Calculated properties

- bilayer of BiTeBr (Te-Bi-Br from the bottom) in AbC BcA stacking, sites lettered from the bottom, anions in capitals: HSE06-D3(BJ) on r2SCAN+rVV10 geometries (remark: not checked against measurements; sensitive to the layer spacing, which this method didn't relax) energy difference ΔE from the AbC AbC configuration 15.55 meV per unit cell